- In₆Pd₆Ca (C2/m), neutral In-on-Pd antisite (site 1 of 2), periodic cell with 26 atoms: BEEF-vdW N(E) within ~0.4 eV of E_F 0.442 states/eV per atom
- TlAsF₆ (R-3): r²SCAN volume 14.9 Å3/atom
- Ag₇Pd₂Ca₃ (C2/m), neutral H in an interstitial position, periodic cell with 36 atoms: r²SCAN N(E) within ~0.4 eV of E_F 0.378 states/eV per atom
- AuRbI₄O₁₂ (C2), Sn at the I position (site 1 of 2), 1 out of 8: HLE16 net spin magnetisation per cell 1 μB, maximum atom-resolved spin moment 0.237 μB
- Ta3WMo2 (Cmmm): r²SCAN volume 16.7 Å3/atom
- CsB2TaO6 (Pmn21), Nb substituting for Ta, 1 in 4: SevenNet-0+D3(BJ) (machine-learned potential) substitution energy E_sub 1.31 eV
- GaTi₄Ge₇ (C2): r2SCAN+rVV10+SOC N(E) within ~0.4 eV of E_F 0.272 states/eV per atom
- LaCs₃I₆ (P4₂/m), Rb at the Cs position (next to 2 Cs and 8 I), 1 out of 12: r2SCAN+D3(BJ)-ATM+SOC (remark: doubtful: it includes the strain energy of another functional's geometry) substitution energy E_sub 0.20 eV
- Sn₂Rh₄YCa(11-20) (P-6m2), 6.7 Å thin film: r²SCAN calculated band gap E_g 0.00 eV
- Mg3Zn5S7Se (P3m1), Cd substituting for Zn (site 5 of 5), 1 in 15: LDA (remark: doubtful: it includes the strain energy of another functional's geometry) substitution energy E_sub 0.39 eV
- Ni₄Pd(100) (C2/m), 10.8 Å thin film: PBEsol+SOC surface energy γ 2.28 J/m^2
- NiPd₃Si₄ (Pm), Zn at the Si position (site 2 of 4), 1 out of 16: LDA N(E) within ~0.4 eV of E_F 0.274 states/eV per atom
- Al₂Cu₂PdIrTi₂ (P-4m2), Li at the Pd position, 1 out of 4: r²SCAN N(E) within ~0.4 eV of E_F 0.515 states/eV per atom
- MnV₁₀(100) (C2/m), 13.7 Å thin film: HSE06 (remark: doubtful: it includes the strain energy of another functional's geometry) surface energy γ 2.96 J/m^2
- Al₅PdZr (P4/mmm), Ni at the Al position (11-fold site), 1 out of 20: PBEsol N(E) within ~0.4 eV of E_F 0.326 states/eV per atom
- AgYSe₂(10-10) (P-3m1), 13.9 Å thin film: r2SCAN+D3(BJ)-ATM conduction band minimum below the vacuum level 4.10 eV